Calculated properties

Calculations on LuAu2 (space group I4/mmm, No. 139) with LDA (remark: without LO-TO splitting) yield a highest zone-center phonon of 139 cm-1.
With revPBE, we obtain for WNi (space group Pm-3m, No. 221) (same cell size and shape as WMo) a density of states within about 0.2 eV of the Fermi level of 1.847 states/eV per atom, a mean Fermi velocity of 2.446 10⁵ m/s and a largest spin moment on one atom of 0.000 μB.
Calculations on Zr2RuN (space group P63/mmc, No. 194) with r2SCAN yield a lowest optical phonon at the zone centre (negative if imaginary) of 50.52 cm⁻¹.
Calculations on collapsed tetragonal CaFe2As2 (space group I4/mmm, No. 139) with PBEsol yield a theoretical band gap of 0.00 eV.
With PBEsol, we obtain for ZrCoP (space group F-43m, No. 216) a formation energy of -1.06 eV/atom.
Calculations on D022 NbGa3 with PBEsol yield a resistivity times mean free path, ρλ (in the basal plane) of 52.55 10⁻¹⁶ Ω m² and a resistivity times mean free path, ρλ (along c) of 36.13 10⁻¹⁶ Ω m².
With HSE06, we obtain for zinc-blende GaAs (space group F-43m, No. 216) a theoretical band gap of 1.40 eV. As measured, GaAs (F-43m) has a band gap of 1.42 eV (cubic, direct).
With PBEsol, we obtain for InB3N4 (space group P-43m, No. 215) (biaxially strained by +0.75% in the (001) plane) a hole mass (harmonic mean over directions) of 1.056 m_e, a shear modulus (Hill average) of 147.7 GPa, a Young's modulus (Hill average) of 374.3 GPa, an energy relative to the unstrained cell of 1.230 meV/atom and a mean in-plane stress, positive in tension of 3.612 GPa.
Calculations on AlBPSb (space group P3m1, No. 156) with PBEsol yield a formation energy of -0.06 eV/atom.
With PET-OMAD-S (machine-learned potential), we obtain for SrZnSbF (space group P4/nmm) a volume of 21.1 Å³/atom.
Calculations on YAlN2 (space group P3m1, No. 156) (biaxially strained by -2% in the (0001) plane) with PBEsol yield a longitudinal speed of sound in a polycrystal of 6.751 km/s, a transverse speed of sound in a polycrystal of 2.930 km/s and an elastic Debye temperature of 410.7 K.
With LDA, we obtain for SrIr2 (space group Fd-3m) a density of states within about 0.2 eV of the Fermi level of 1.005 states/eV per atom.